Calculated properties

Q: What does SevenNet-0 (machine-learned potential) give for delafossite copper indium oxide?
A: The frequency of the lowest Γ-point optical mode (negative values denote imaginary frequencies) is 109.8 cm-1.

Task: estimate the MACE-MPA-0 (machine-learned potential) result for Fe2ZnB2 in Cmmm.
Answer: frequency of the lowest Γ-point optical mode (negative values denote imaginary frequencies) 138.8 cm-1